{"compound": "transition state of the gas-phase reaction Al(CH3CH(CH3)O)(CH3)2 + Si(OH)3(Si(OH)3) → Al(CH3CH(CH3)O)(Si(OH)3)(CH3) + Si(OH)3(CH3)", "system": "singlet path, step 1 of 2; second reactant: a molecular model of an oxygen vacancy, which is an Si-Si bond; surface modeled: silica", "method": "ωB97X-D3(BJ)", "remark": "another of the model's groups binds in the highest saddle, which may lie too low", "r_Si–C (bond formed during the reaction) [angstrom]": 2.38, "Si–C Mayer BO (bond made in the reaction)": 0.43}
{"compound": "Al2O3(1-102) (α phase, clean surface)", "system": "surface O atom (bonded to H and 3 Al; donating an H bond to F; 0.2 Å above the adsorbate-free surface's top heavy atom) beside reacted HF (split into F (on Al) and H (on O)), coverage 0.82 per nm²", "method": "r2SCAN ΔSCF on r2SCAN+rVV10 geometries", "remark": "its lab check passed, but had no case like this; other products may be lower", "O 1s binding energy (referenced to the vacuum level of the adsorbate-free surface, calibrated to one measured line) [eV]": 537.96, "O 1s core-level shift with respect to the substrate line [eV]": 1.95, "O 1s BE shift from the substrate line (initial-state part only) [eV]": 1.39, "final-state (screening) contribution to the O 1s binding energy shift from the substrate line [eV]": 0.56}
{"compound": "clean m-HfO2(001)", "system": "surface O atom (bonded to H and 2 Hf; donating an H bond to O; level with the adsorbate-free surface's top heavy atom) beside reacted iPrOH (split into C3H7O (on Hf) and H (on O)), coverage 0.95 per nm²", "method": "r2SCAN+rVV10", "remark": "the surface is metastable, as it has a lower form; other products may be lower", "interatomic distance between bonded O and H atoms [angstrom]": 0.98, "distance from O to its nearest bonded Hf neighbour [angstrom]": 2.07, "length of the longest oxygen–hafnium bond [angstrom]": 2.19, "H···O hydrogen-bond length (as donor) [angstrom]": 1.88}
{"compound": "α-quartz SiO2", "space_group": "P3221", "system": "Zr on Si's site next to a vacancy of Si, net spin 1 μB at charge -1 and 0 μB at charge -2", "method": "HSE06 + one-dimensional multiphonon theory", "remark": "the same atoms are lower as another defect; it has rearranged away from the named sites; the repulsion is overstated; depends on where the coupling is taken; such values missed their lab check badly, and real capture can be far faster", "direct multiphonon electron capture cross-section at 300 K, charge state -1 [cm²]": 1.5e-23, "direct multiphonon electron capture cross-section at 450 K, charge state -1 [cm²]": 3.1e-22, "Cn (300 K, direct multiphonon capture, defect charge q = -1 before capture) [cm³/s]": 2.5e-16, "activation energy of the electron capture cross-section near 300 K, charge state -1 [eV]": 0.19}
{"compound": "second transition state in the aqueous cleavage of the Ge-Ge bond of GeH2(GeH3)-GeH3 (a cluster model of germanium) by water", "system": "2 further explicit waters, in pure water, direct path with no adduct; at this point: 2 H transfers", "method": "ωB97M-V/SMD//B3LYP-D4", "IAO charge on the central Ge atom [e]": 0.69, "IAO-derived partial atomic charge on the Ge being displaced [e]": -0.34}
{"compound": "reaction Ir(hfac)(CO)2* + H* → Ir(CO)2* + Hhfac* on Ir(211) precovered with 5.5 H per nm²", "system": "1.82 nm² cell, Hhfac: hexafluoroacetylacetone (enol), hfac: hexafluoroacetylacetonate", "method": "RPBE//rev-vdW-DF2", "remark": "the clean surface's value is doubtful; the clean surface's cell may differ in width", "difference in gas-referenced transition-state energy between the covered and clean surfaces (covered − clean) [eV]": 1.35}
{"compound": "MoO2I adsorbed on O-precovered Mo(110) with 6.2 O atoms per nm²", "system": "1.12 nm² cell", "method": "rev-vdW-DF2", "remark": "the layer rearranges into a higher form than its reference, and a lower one may exist", "net Bader charge of the adsorbate [e]": -1.90, "Δφ on adsorption [eV]": -0.36, "maximum harmonic vibrational wavenumber of the adsorbate [cm⁻¹]": 497}
{"compound": "thermal ALD of Al3Ti on Al-terminated Al3Ti(110) using Ti(CH3)Cl3 and then AlH(CH3)2", "system": "doses: 10 Pa for 2 s then 100 Pa for 10 s, with 5 s purges", "method": "a mean-field microkinetic model on rev-vdW-DF2 (worse than guessing on published processes)", "remark": "this model missed its lab check; growth from the precursor alone may be false; the model has no sink for the precursor's carbon, so any that stays limits growth; saturation is unsure, as dense layers rebuild the surface; the cycles deposit an excess of the co-reactant's metal, off the film's composition, with solid C favoured; the amount may depend on the film's assumed reach; the co-reactant alone keeps depositing its own metal", "net Ti gain per ALD cycle at a substrate temperature of 200 °C [atoms/nm²]": 18, "net Ti gain per ALD cycle at a substrate temperature of 300 °C [atoms/nm²]": 16, "net Ti gain per ALD cycle at a substrate temperature of 400 °C [atoms/nm²]": 14}
{"compound": "amorphous In-Ga-Zn oxide (In:Ga:Zn = 5:1:3)", "system": "O atom (bonded to 2 In, 1 Ga and 1 Zn; 2.86 Å from the defect) at interstitial H (charge -1; as a hydroxyl; nearest metals Ga at 2.3 Å, Zn at 2.4 Å, In at 2.7 Å, Zn at 2.8 Å and In at 2.9 Å)", "method": "r²SCAN", "remark": "not checked against measurements; a learned potential made the glass; it may ionize in a larger cell; metals trap two of the electrons, and in HSE06 such forms are almost never as stable as charge +1; includes a lasting rearrangement of the glass; without the cell's charged background, about 0.2 eV higher per unit of positive charge; with the core hole its sign may differ", "initial-state O 1s core-level binding energy shift relative to the O average in the defect-free film [eV]": -0.24, "initial-state contribution to the O 1s binding energy shift, referenced to the same atom with no defect present [eV]": -0.27}
{"compound": "clean C54-TiSi2(001) slab", "system": "surface Ti atom (bonded to H and 7 Si, and to Si of the adsorbate; 0.1 Å above the adsorbate-free surface's top heavy atom) beside intact adsorbed SiH3Cl, coverage 0.64 per nm²", "method": "r2SCAN ΔSCF on r2SCAN+rVV10 geometries", "remark": "its lab check passed, but had no case like this; the thin slab distorts; the surface is metastable, as it has a lower form; at best metastable, as a reacted form is lower", "Ti 2p3/2 core-level shift with respect to the substrate line [eV]": 0.53, "Ti 2p3/2 BE shift from the substrate line (initial-state part only) [eV]": 0.77, "final-state (screening) contribution to the Ti 2p3/2 binding energy shift from the substrate line [eV]": -0.24}
{"compound": "the reaction Ru(CH2CHCHCH2)(PhEt)* → Ru(CH2CHCHCH)(PhEt)* + H* on Ru(0001)", "system": "PhEt: ethylbenzene", "method": "rev-vdW-DF2", "remark": "this method missed its lab check; a bond is so stretched that an adsorbate may be little more than its pieces", "activation energy from the adsorbed reactant [eV]": 0.45}
{"compound": "zinc-blende ZnS", "system": "Mg_Zn center, with the pure elements as reservoirs", "method": "r2SCAN with HSE06 band edges", "remark": "not checked against measurements", "energy of defect formation with the Fermi level at the gap centre [eV]": -1.22, "preferred defect charge q with the electron chemical potential at mid-gap [e]": 0.00}